* a Ge dangling bond (backed by two Si and one Ge) near the interface of SiO2 on relaxed Si0.5Ge0.5(001), 1.4 Å into the Si0.5Ge0.5 from interface 1, total charge 0, reaction: Ge• + H2O → Ge-OH + H: RPBE (remark: one path at one site in one model; the released atom ends up bonded, not free; not checked against measurements) formation energy of the initial state from the neutral dangling bond and gas-phase H2O 0.72 eV, relative energy of the final state (zero: separated neutral dangling bond and H2O gas molecule) 1.52 eV